Rh in place of one Mo atom in the top plane of the stepped Mo(321) surface
functional: rev-vdW-DF2
height of the rhodium atom over the uppermost atoms of the pristine surface: -0.05 Å
Rh off-centering distance: 0.06 Å
distance between Rh and the closest Mo atom: 2.55 Å
net Bader charge of Rh: -0.81 e
maximal displacement magnitude among host atoms: 0.07 Å

substitutional Rh at a site 1.8 Å below the Ir(100) surface
functional: rev-vdW-DF2
remark: the real surface reconstructs, unlike this one
height of the rhodium atom over the uppermost atoms of the pristine surface: -1.84 Å
Rh off-centering distance: 0.02 Å
distance between Rh and the closest Ir atom: 2.65 Å
net Bader charge of Rh: 0.16 e
maximal displacement magnitude among host atoms: 0.02 Å

Rh in place of one Nb atom 3.3 Å below the Si-terminated NbSi2(10-12) surface
functional: rev-vdW-DF2
height of the rhodium atom over the uppermost atoms of the pristine surface: -3.46 Å
Rh off-centering distance: 0.20 Å
distance between Rh and the closest Si atom: 2.49 Å
net Bader charge of Rh: -0.78 e
maximal displacement magnitude among host atoms: 0.29 Å